First-principles data

DFT-PBEsol predicts that a (10-11) film of AlP3 (about 10 Å thick, with Ge for the outermost Al) has a computed band gap of 0.00 eV. r2SCAN+D3(BJ) gives As7P5Te12 [Cm] an average bond length from As to its 3 closest atoms of 2.687 Å and an average bond length from P to its 3 closest atoms of 2.641 Å. DFT (r2SCAN) predicts that a (001)-oriented Bi5Se8 surface [F-43m] (t_film = 6.0 Å) has a density of electronic states g(E) within roughly 0.2 eV on either side of the Fermi level of 0.401 states/eV per atom. EAM (force field) predicts that B2 CoAl [Pm-3m] has a Hill shear modulus of 30.34 GPa, an E_Hill of 84.51 GPa, a single-crystal elastic constant C11 of 140.6 GPa, a single-crystal elastic constant C12 of 126.8 GPa, a single-crystal elastic constant C44 of 71.42 GPa and a Poisson's ratio (Hill) of 0.393. Experiment gives CoAl (Pm-3m) a Young's modulus of 294 GPa (B2).